Simulation summary

Formula & Symmetry & Method & Average linear thermal expansion coefficient at 300 K (PBEsol) [ppm/K] & Average α$_L$ (PBEsol, 300–1000 K) [ppm/K] & GGA-PBEsol mean Grüneisen coefficient at 300 K & Thermal pressure coefficient αK_T at 300 K (PBEsol) [MPa/K] \\
\hline
ReN$_2$ & P2$_1$/c & PBEsol, quasi-harmonic to first order & 3.2 & 4.6 & 1.35 & 3.87 \\